First-principles data

- V (Im-3m), Co substituting for V, 12.5% Co: HSE06 hybrid DFT density of states N(E) averaged over approximately EF ± 0.4 eV 0.893 states/eV per atom
- Zr₆FeSi₂ (P31m): r2SCAN meta-GGA density of states N(E) averaged over approximately EF ± 0.4 eV 1.008 states/eV per atom
- CoNi₂Al₄ (R3̄m), Au substitutional on Ni (AuNi), 1 in 8: DFT (PBEsol) density of states N(E) averaged over approximately EF ± 0.4 eV 0.308 states/eV per atom
- Ta2Zn3Al3 (Pmmm), neutral Al-on-Ta antisite, 32-atom cell: BEEF-vdW density of states N(E) averaged over approximately EF ± 0.4 eV 0.319 states/eV per atom
- Nb₁₀Si₇ (P3̄1m), neutral Nb vacancy defect (VNb) (site 2 of 3), 34-atom cell: r²SCAN-L (remark: doubtful: the average over energy may be far from the value at the Fermi level itself, and can even change the other way) density of states N(E) averaged over approximately EF ± 0.4 eV 0.513 states/eV per atom
- Ti6IrBi (Pm-3), Co substituting for Ir, 1 in 4: DFT (PBEsol) density of states N(E) averaged over approximately EF ± 0.4 eV 1.182 states/eV per atom
- Mn₂FeCoC₄ (C2): DFT (PBEsol) density of states N(E) averaged over approximately EF ± 0.4 eV 0.590 states/eV per atom, spin polarization ratio near the Fermi energy -39.88 %, highest spin moment of any atom 0.664 μ_B
- MgPt3 (Cmmm): optB88-vdW density of states N(E) averaged over approximately EF ± 0.4 eV 0.663 states/eV per atom
- ordered Mo₀.₅W₀.₅Pd₂ (Pmmn): rSCAN density of states N(E) averaged over approximately EF ± 0.4 eV 0.599 states/eV per atom
- Ag₈Sn₃ (C2/m): r2SCAN meta-GGA density of states N(E) averaged over approximately EF ± 0.4 eV 0.293 states/eV per atom
- YCo2AlC (Cmcm): HSE06 hybrid DFT density of states N(E) averaged over approximately EF ± 0.4 eV 0.370 states/eV per atom
- ScTe (P6₃/mmc), Sn substitutional on Sc (SnSc), 6.25% Sn: DFT-LDA density of states N(E) averaged over approximately EF ± 0.4 eV 0.572 states/eV per atom
- Ba₂EuTaO₆ (I4/m): r2SCAN meta-GGA (remark: doubtful: the run may have ended in a false, metastable or unconverged electronic or spin state) density of states N(E) averaged over approximately EF ± 0.4 eV 0.283 states/eV per atom, highest spin moment of any atom 6.038 μ_B
- Sc4Rh2PdZn (R-3m), neutral Rh-on-Pd antisite, 32-atom cell: GAM density of states N(E) averaged over approximately EF ± 0.4 eV 0.663 states/eV per atom
- AmOCl (P4/nmm), neutral Cu interstitial, 24-atom cell: HSE06 hybrid DFT (remark: doubtful) density of states N(E) averaged over approximately EF ± 0.4 eV 0.170 states/eV per atom, spin polarization ratio near the Fermi energy 100 %
- Mn₃CoAl₄ (P4/mmm): DFT (PBEsol) density of states N(E) averaged over approximately EF ± 0.4 eV 0.550 states/eV per atom, spin polarization ratio near the Fermi energy -29.82 %, highest spin moment of any atom 2.248 μ_B
- Sc3Cu4Sn2 (P31m): vdW-DF-cx density of states N(E) averaged over approximately EF ± 0.4 eV 0.596 states/eV per atom
- Nb₄MoSSe₉ (R3m): r²SCAN+D3(BJ) density of states N(E) averaged over approximately EF ± 0.4 eV 0.319 states/eV per atom, spin polarization ratio near the Fermi energy -43.78 %, highest spin moment of any atom 0.621 μ_B
- TaSn₂S₄Se₂ (P3̄m1), neutral Ta vacancy defect (VTa), 36-atom cell: r²SCAN+D3(BJ)-ATM+SOC density of states N(E) averaged over approximately EF ± 0.4 eV 0.268 states/eV per atom
- Ti₃Se₄ (P6₃/m), Zr substitutional on Ti (ZrTi), 1 in 12: HSE06 hybrid DFT (remark: doubtful: the average over energy may be far from the value at the Fermi level itself, and can even change the other way) density of states N(E) averaged over approximately EF ± 0.4 eV 0.359 states/eV per atom
- Pt12NbAl17 (P-31m): BLYP density of states N(E) averaged over approximately EF ± 0.4 eV 0.284 states/eV per atom
- La₂Au₄CuGa₃ (P4̄m2), Cd substitutional on Au (CdAu) (site 2 of 3), 1 in 16: HSE06 hybrid DFT density of states N(E) averaged over approximately EF ± 0.4 eV 0.449 states/eV per atom
- HfZnGa₂ (P4/mmm): optB88-vdW density of states N(E) averaged over approximately EF ± 0.4 eV 0.281 states/eV per atom
- MgHf₂Zr (P4mm): r2SCAN meta-GGA density of states N(E) averaged over approximately EF ± 0.4 eV 0.868 states/eV per atom